formula, symmetry, system, functional, remark, result
Rb2WCl6, C2/m, -, r2SCAN+U+rVV10, -, average spin moment per W atom including induced moments 2 Bohr magnetons
KBaAg2Te4, I4mm, -, r2SCAN+rVV10, -, volume per atom 31 Å³/atom
U2SnN2, I4/mmm, -, r²SCAN, -, average Bader volume per U atom 19.4 Å³; average Bader volume per Sn atom 34.2 Å³; average Bader volume per N atom 11.8 Å³
Na4Sc3AlTe8, R-3m, -, r2SCAN+rVV10, -, E_form -1.2 eV/atom
MgRhZn2, P4/mmm, -, r²SCAN, "metallic, and in good metals electrons carry most of the heat", K/G 2.53; longitudinal wave velocity 4.94 km/s; shear-wave speed cs 2.52 km/s; mean sound velocity vm 2.82 km/s; Debye temperature 345 K; theoretical minimum κL 0.94 W/(m K)
AuIn5Se8, F-43m, -, r2SCAN+rVV10, -, volume per atom 26 Å³/atom
C20H12N2O2, P-1, -, r2SCAN+rVV10, -, elastic tensor component C45 -2.5 GPa; elastic tensor component C46 -1.9 GPa; elastic tensor component C56 -0.6 GPa
Cs2RbOF, Cmcm, -, r2SCAN+rVV10, -, mh* (∥ c) 4.4 m_0; hole effective mass along [100] 4.8 m_0; hole effective mass along the b axis 9.6 m_0
Np2AmO6, P-3m1, -, r2SCAN+U, -, wavelength of the reflectance dip 420 nm; R at the reflectance dip 14 %
WCrIr6, P4/mmm, -, r²SCAN, -, E_form -0.3 eV/atom
CrNi15Zn4, P4/mmm, -, r²SCAN, -, elastic tensor component C11 258 GPa; elastic tensor component C12 162 GPa; elastic tensor component C13 162 GPa; elastic tensor component C33 256 GPa; elastic tensor component C44 130 GPa; elastic tensor component C66 131 GPa
Ta2Nb5Sn, I4/mmm, 119Sn Mössbauer spectrum, r²SCAN, -, tin isomer shift referenced to SnO2 or CaSnO3 1.43 mm/s; QS(Sn) -0.27 mm/s; EFG Vzz (Sn) 3.26 ×10²¹ V/m²; EFG asymmetry parameter η at the Sn site 0.00